zinc-blende ZnS, interstitial Co atom, in the lowest form on its migration path by DFT-r2SCAN (remark: not checked against measurements) → isotropic principal value of the elastic dipole (positive if it expands the crystal) (charge +1, Fermi level at the valence band top) 4.2 eV
zinc-blende Si₀.₅Ge₀.₅, Tc atom occupying a Si lattice site, an ordered alloy, in its lowest form at each charge by DFT-r2SCAN (remark: not checked against measurements) → isotropic principal value of the elastic dipole (positive if it expands the crystal) (charge +1, Fermi level at the valence band top) 2.5 eV
zinc-blende GaP, Te atom occupying a P lattice site, in its lowest form at each charge by DFT-r2SCAN (remark: not checked against measurements) → isotropic principal value of the elastic dipole (positive if it expands the crystal) (charge +1, Fermi level at the valence band top) 9.1 eV
3C-Ag, Mg–vacancy defect pair (Mg_{Ag}–V_{Ag}), in the lowest form on its migration path by DFT-PBEsol (remark: this method missed its lab check) → isotropic principal value of the elastic dipole (positive if it expands the crystal) -3.3 eV